According to r2SCAN meta-GGA, LaZnGeF in P4/nmm has a volume of 18 Å³ per atom.